Calculated properties

Calculations on the band of the bend of OH bonded to Si (mixed with the motion of the slab's own bonds; Si-O stretch of OH bonded to Si; the lower in wavenumber of 2 such; 2 modes per cell) at the reacting site before the step O-HfCl3* + HCOOH → O-HfCl2(O2CH)* + HCl (earlier: HfCl4 binds at O-H and loses Cl as HCl) on OH-terminated α-cristobalite SiO2(101) with 4.9 single Si-OH groups per nm² (cell area 1.6 nm²) with PBEsol (remark: such values missed their lab check in r2SCAN+rVV10; less sure, as it couples to atoms that were held) yield a harmonic vibrational frequency (intensity-weighted average) of 847 cm^-1.

With r²SCAN, we obtain for an O atom (bonded to 3 Ga; 3.12 Å from the defect) at an O vacancy (charge +2; the missing O was bonded to 2 Ga and 2 Zn; nearest metals Ga at 1.7 Å, Zn at 2.1 Å, Ga at 2.5 Å, Zn at 2.7 Å and Ga at 3.1 Å) in InGaZnO4 (amorphous, low density, 4.75 g/cm³) (remark: such values missed their lab check; a learned potential made the glass; includes a lasting rearrangement of the glass) a ¹⁷O quadrupolar coupling constant C_Q of 4.58 MHz and a ηQ of 0.30.

With r²SCAN with a full core hole, we obtain for an O atom (neighbours In at 2.04 Å (which has 5 O), In at 2.11 Å (5 O), In at 2.14 Å (5 O); 2.62 Å from the defect) at an O vacancy (charge +2; the missing O was bonded to 4 In; nearest metals In at 2.1 Å, In at 2.4 Å, In at 2.4 Å, In at 2.7 Å and In at 3.6 Å) in In-Ga-Zn oxide (amorphous, 10:1:1 metal atomic ratio) (remark: such values missed their lab check; a learned potential made the glass) an O K-edge XANES onset shift (same atom, with defect minus without) of -0.22 eV and a shift in the center of gravity of the O K-edge absorption relative to the same atom without the defect of 0.08 eV.

With RPBE + harmonic transition-state theory on rescaled r²SCAN geometries and vibrations, we obtain for Ar diffusing interstitially in W [Im-3m] (argon pressure of 1 bar, dilute limit assumed, ignoring compound formation) (remark: not checked against measurements; the small cell strains the interstitial, raising its energy; the small cell strains the saddle, raising its energy) a log₁₀ of the permeability Φ (atoms m⁻¹ s⁻¹) at 100 °C of -195.2, a log₁₀ of the permeability Φ (atoms m⁻¹ s⁻¹) at 400 °C of -101.5 and a log₁₀ of the permeability Φ (atoms m⁻¹ s⁻¹) at 800 °C of -58.1.

Calculations on a complex of a H interstitial and a Zr substitutional on La (H_i–Zr_La) in hexagonal La2O3 (net charge 0, C1 with pseudo-Cs symmetry) with r²SCAN (remark: the structure may be metastable in r2SCAN) yield a mean bond length d_H–La from the defect H to its 2 nearest La atoms (70-atom host supercell, 1×1×1 k-mesh) of 2.479 angstrom and a total spin magnetic moment of 0 μ_B.

Calculations on a complex of a Cu interstitial and an Y substitutional on Hf (Cu_i–Y_Hf) in monoclinic HfO2 [P21/c] (charge -1, spin 1/2, about C1 symmetry, nucleus: Hf with 7 O at 2.04 to 2.26 Å, 4.28 Å from the atom with the most spin) with DD-PBE0 on HSE06 geometries (remark: this charge is never the stable one) yield a net spin within the atom's Voronoi cell of 0.018 electrons.

With HSE06, we obtain for Ca on Al's site next to Mg on Al's site in wurtzite AlN [P63mc] (charge -1, spin 1/2, about Cs symmetry, nucleus: Mg with 4 N at 2.00 to 2.08 Å, part of the defect, 2.08 Å from the atom with the most spin) a magnesium-25 quadrupole coupling constant eQV_zz/h of 11.4 MHz, a quadrupolar asymmetry parameter ηQ of 0.18, a net spin within the atom's Voronoi cell of 0.000 electrons, a PAW-sphere s spin population of the atom of -0.001 electrons, an atomic p spin population ρp (PAW sphere) of -0.001 electrons and an atomic d spin population ρd (PAW sphere) of 0.001 electrons.

With rev-vdW-DF2, we obtain for interstitial phosphorus just below the molybdenum (111) surface (most stable subsurface site at depths of 2.15 to 4.3 Å, 1.9 P per nm²) (remark: run without spin, though it may be magnetic; metastable, as a structure with a displaced host atom lies over 1 eV lower) a Δz of P from the topmost clean-surface atoms (positive outward) of -4.21 angstrom, a shortest d(P–Mo) of 2.18 angstrom and a q_Bader(P) of -0.89 e.